DFT results

At the vdW-DF-cx level, Ni2CuTi in I4/mmm shows an electronic DOS in a window of about ±0.2 eV centered on the Fermi energy of 0.451 states/eV per atom and a mean carrier speed at the Fermi energy of 3.907 10⁵ m/s. According to BEEF-vdW, tetragonal RbCl2F in P4/mmm, #123 (-0.5% axial strain in the [100] direction) (remark: without LO-TO splitting) has a highest Γ-point phonon frequency of 423 cm-1. According to HISS, Al4NAs2P in P3m1 has an atomic volume of 18.6 Å3/atom. At the PBEsol level, orthorhombic Mg2Sc3TiC2Sn2 in Fmmm, #69 shows a polycrystalline P-wave velocity of 6.712 km/s, an isotropic aggregate V_S of 4.178 km/s and a Debye temperature from elastic constants of 532.7 K. According to WC, hexagonal close-packed Ir has a computed band-gap energy of 0.00 eV. Measurements on Ir (fcc, Fm-3m) find a band gap of 0 eV (a metal, no gap). At the PBEsol level, tetragonal Sc4HfAg in P4/mmm, #123 shows a wavenumber of the lowest-lying optical phonon at the Brillouin zone centre (negative if imaginary) of 53.98 cm-1, a phonon-limited basal-plane resistivity at 300 K of 76.84 uOhm cm, a phonon-induced electrical resistivity in the c direction at 300 K of 149.5 uOhm cm, an electron-phonon coupling constant λ of 0.750 and a mean free path l_e of conduction electrons at 300 K of 1.820 nm. According to PBEsol, monoclinic SrC2 in C2/m, #12 has an ε_s of 9.0. According to MACE-MPA-0 (machine-learned potential), orthorhombic MgCdTe2 in Amm2, #38 has an atomic volume of 36.9 Å3/atom. According to PBEsol+DMFT, RuBr3 in C2/m has a long-time d-shell moment in the paramagnet (maximum over sites) of 0.793 μ_B, a largest instantaneous d-shell magnetic moment of 1.491 μ_B and a quasiparticle mass renormalization of 2.324. At the SevenNet-0 (machine-learned potential) level, CsPbO6I in P312 (on the lattice of CsGeO6I) (remark: without LO-TO splitting) shows a highest Γ-point phonon frequency of 667 cm-1. According to MACE-MPA-0 (machine-learned potential), hexagonal YNb2B6 in P6/mmm, #191 has a wavenumber of the lowest-lying optical phonon at the Brillouin zone centre (negative if imaginary) of 175.4 cm-1. At the PET-OMat-S (machine-learned potential) level, wurtzite BAs ((10-10) biaxial strain, ε = -0.5%) shows an energy difference ΔE with respect to the unstrained lattice of 0.765 meV per atom and an average in-plane stress (tensile positive) of -1.749 GPa. According to r2SCAN+D3(BJ), monoclinic Zn3Sb6Se2S in Cm, #8 has a D_calc of 5.483 g cm⁻³, a mean nearest-neighbour distance of 2.587 angstrom, a unit cell dimension a of 6.980 angstrom, a unit cell dimension b of 12.09 angstrom, a lattice parameter c of 8.345 angstrom and an angle between the a and c axes of the conventional cell of 106.2 degrees. At the PBEsol level, monoclinic CuPb2As3 in Cc, #9 shows an electronic DOS in a window of about ±0.4 eV centered on the Fermi energy of 0.258 states/eV per atom, a Voigt–Reuss–Hill shear modulus of 18.65 GPa, an aggregate Young's modulus Y (VRH) of 50.30 GPa, a Poisson's ratio (Hill) of 0.349, a polycrystalline P-wave velocity of 3.338 km/s and an isotropic aggregate V_S of 1.609 km/s. At the PBEsol level, cubic Sr2ZrAlO6 in Fm-3m, #225 shows an electronic DOS in a window of about ±0.2 eV centered on the Fermi energy of 0.460 states/eV per atom, a Voigt–Reuss–Hill shear modulus of 87.18 GPa, an aggregate Young's modulus Y (VRH) of 221.7 GPa, a C11 of 298.4 GPa, a C12 of 93.43 GPa and a C44 of 78.24 GPa. At the PBEsol level, orthorhombic NbCu5 in Cmmm, #65 shows a formation energy of 0.11 eV/atom. According to HSE06+D3, ZnCd3At8 in P-3m1 has a D_calc of 7.436 g cm⁻³, a mean nearest-neighbour distance of 3.015 angstrom, a unit cell dimension a of 8.652 angstrom, a lattice parameter c of 7.173 angstrom, an average bond length from Cd to its 6 closest atoms of 3.078 angstrom and an average bond length from Zn to its 6 closest atoms of 2.971 angstrom. At the HSE06 level, monoclinic Cs2Cd2SPo2 in C2/m, #12 (+2% axial strain in the [001] direction) (remark: without LO-TO splitting) shows a highest Γ-point phonon frequency of 309 cm-1. According to r²SCAN, rhombohedral ZnGeN2 in R-3m, #166 ((10-10) biaxial strain, ε = -1%) has an energy difference ΔE with respect to the unstrained lattice of 3.039 meV per atom and an average in-plane stress (tensile positive) of -5.067 GPa. At the r2SCAN+D3(BJ) level, tetragonal La2ScRhZn2 in I4/mmm, #139 shows an atomic volume of 22.2 Å3/atom. According to RS-DDH, stannite-type Ag2ZnSnS4 ((110) biaxial strain, ε = -1%) has a computed lowest direct band-gap energy E_dir of 1.412 eV. According to PBEsol, tetragonal copper nitroprusside (FeCuC5N6O) ((001) biaxial strain, ε = -1.2%) has a computed band-gap energy of 0.94 eV. At the r²SCAN level, monoclinic RbKCaSnO4 in P2/m, #10 (remark: doubtful) shows an orientationally averaged effective hole mass (harmonic average) of 1.429 m_0. At the DD-r2SCANH level, monoclinic BaSrBi2S5 in Cm, #8 ([100]–[010] shear strain: +1.2%) shows a computed band-gap energy of 2.20 eV.